Calculated properties

germanium disulphide (GeS<sub>2</sub>) (space group P4<sub>2</sub>/nmc, No. 137), (001) surface / r2SCAN+rVV10 / surface energy σ 0.15 J/m^2
spinel Sn<sub>2</sub>GeN<sub>4</sub>, (100) surface / r2SCAN+rVV10 / surface energy σ 2.19 J/m^2
PaOs<sub>3</sub>B (space group Pm-3m, No. 221), (110) surface / DFT (r2SCAN) / surface energy σ 2.70 J/m^2
CdBr (space group P-3m1, No. 164), (01-12) surface / r2SCAN+rVV10 / surface energy σ 0.24 J/m^2
BaPd (space group Pm-3m, No. 221), (211) surface / DFT (PBE) / surface energy σ 0.44 J/m^2
Ni<sub>2</sub>Ir<sub>3</sub>Pt<sub>2</sub>Be<sub>2</sub> (space group I4/mmm, No. 139), (001) surface / DFT (PBE) / surface energy σ 1.69 J/m^2
RhPt5Sn2 (space group I4mm), (101) surface / DFT (r2SCAN) / surface energy σ 1.68 J/m^2
δ-niobium(III) nitride, (210) surface / r2SCAN+rVV10 (remark: perhaps lowered by a distortion) / surface energy σ 2.07 J/m^2
Pt<sub>3</sub>In<sub>8</sub> (space group Cmmm, No. 65), (010) surface / DFT (PBE) / surface energy σ 0.40 J/m^2
LiBaPO4 (space group P63), (10-12) surface / DFT (r2SCAN) / surface energy σ 0.80 J/m^2
rhodium monoboride (RhB) (space group P6<sub>3</sub>/mmc, No. 194), (10-10) surface / DFT (PBE) / surface energy σ 2.36 J/m^2
LaRh<sub>3</sub>B<sub>2</sub> (space group P6/mmm, No. 191), (11-21) surface / DFT (PBE) / surface energy σ 1.52 J/m^2
B2 ScZn (space group Pm-3m), (111) surface / DFT (PBE) / surface energy σ 1.44 J/m^2
iron germanium telluride (Fe<sub>3</sub>GeTe<sub>2</sub>) (space group P6<sub>3</sub>/mmc, No. 194), (0001) surface / r2SCAN+rVV10 / surface energy σ 0.21 J/m^2
thallous fluoride (TlF) (space group P4/nmm, No. 129), (111) surface / r2SCAN+rVV10 / surface energy σ 0.28 J/m^2
La2Ru2Ge (space group Immm), (112) surface / DFT (r2SCAN) / surface energy σ 0.76 J/m^2
LiPdZn (space group Cmmm, No. 65), (010) surface / DFT (r2SCAN) / surface energy σ 0.87 J/m^2
LaPd<sub>3</sub>Ga<sub>2</sub> (space group P6/mmm, No. 191), (20-21) surface / DFT (r2SCAN) / surface energy σ 1.21 J/m^2
LaAuSn (space group P6<sub>3</sub>mc, No. 186), (10-13) surface / r2SCAN+rVV10 / surface energy σ 1.21 J/m^2
La<sub>2</sub>IrAg (space group Fm-3m, No. 225), (110) surface / DFT (PBE) / surface energy σ 0.64 J/m^2
nickel monohydride (NiH) (space group Fm-3m, No. 225), (100) surface, non-spin-polarized / DFT (r2SCAN) / surface energy σ 1.41 J/m^2
Ca<sub>2</sub>Ir<sub>2</sub>I (space group P-6m2, No. 187), (0001) surface / DFT (r2SCAN) / surface energy σ 0.30 J/m^2
magnesium difluoride (MgF<sub>2</sub>) (space group P-31m, No. 162), (2-1-12) surface / DFT (r2SCAN) / surface energy σ 0.79 J/m^2
Ba<sub>2</sub>BiSb<sub>2</sub> (space group Immm, No. 71), (110) surface, terminated at a different atomic plane / DFT (PBE) / surface energy σ 0.32 J/m^2